Computed values

## Sc4C2Bi [R-3m], Pb at the Bi position (PbBi), 1/4 substitution
HSE06 results
substitution energy: 0.1 eV

## AlSb (aluminium antimonide), Li at the Al position (LiAl), 1/27 substitution
SevenNet-l3i5+D3(BJ) (machine-learned potential) results
substitution energy: -0.7 eV

## Cu3SbTe4 [Pmn2_1], Bi at the Sb position (BiSb), 1/4 substitution
HSE06 results
remark: doubtful: it includes the strain energy of another functional's geometry
substitution energy: 0.3 eV

## LiCd2AlSe4 [I-4], Ga at the Al position (GaAl), 1/5 substitution
HSE06 results
remark: doubtful: it includes the strain energy of another functional's geometry
substitution energy: 0.8 eV

## cubic perovskite barium metastannate, Co at the Sn position (CoSn), 1/8 substitution
MS0 results
remark: doubtful: it includes the strain energy of another functional's geometry
substitution energy: 3.4 eV

## MgScZr2C [P4/mmm], Mn at the Mg position (MnMg), 1/8 substitution
LDA results
remark: doubtful: it includes the strain energy of another functional's geometry
substitution energy: 1.6 eV

## Mg2Cd4SeTe5 [Pmm2], Cu at the Mg position (CuMg) (site 2 of 2), 1/4 substitution
HSE06 results
remark: doubtful: it includes the strain energy of another functional's geometry
substitution energy: 2.6 eV

## MnAg3Se4 [I-42m], Fe at the Mn position (FeMn), 1/4 substitution
r²SCAN+rVV10 results
remark: doubtful: it includes the strain energy of another functional's geometry
substitution energy: 0.6 eV

## Ba2AgIn2 [C2/m], Tl at the In position (TlIn) (3-fold site), 1/12 substitution
PET-OMAD-S (machine-learned potential) results
substitution energy: 0.1 eV

## ferroelectric rubidium dihydrogen orthophosphate, F at the O position (FO) (next to 1 H and 1 P), 1/16 substitution
HSE06 results
remark: doubtful: it includes the strain energy of another functional's geometry
substitution energy: 3.3 eV

## CsCl-type PdIn, Pt at the In position (PtIn), 1/16 substitution
HSE06 results
remark: doubtful
substitution energy: 0.6 eV

## Hf4AuGeN2 [P-6m2], As at the Au position (AsAu), 1/4 substitution
PBEsol results
substitution energy: -0.2 eV